Computed values

When TiCo$_2$IrSi$_5$ [P3m1, #156] (-0.5% biaxial strain parallel to (0001)) is calculated with DFT (LDA), the density of states N(E) averaged over approximately E$_F$ ± 0.2 eV is 0.560 states/eV per atom. We ran LAK on TiZrCN [R3m, #160] (uniaxially strained by -2.4% along [1$\bar{1}$00]) and found that its density of states N(E) averaged over approximately E$_F$ ± 0.2 eV is 0.293 states/eV per atom, its mean Fermi velocity ⟨v$_F$⟩ is 6.804 10⁵ m/s, its strain energy is 9.076 meV/atom and its tension-positive uniaxial stress is -10.77 GPa. When WTi$_2$S$_2$Te$_4$ [P3m1, #156] is calculated with vdW-DF-cx, the density of states N(E) averaged over approximately E$_F$ ± 0.2 eV is 0.560 states/eV per atom. When Sc2CoAl4Ge2 [I4/mmm] (-3.6% biaxial strain in the (100) plane) is calculated with r²SCAN+SOC, the density of states N(E) averaged over approximately E$_F$ ± 0.2 eV is 0.250 states/eV per atom.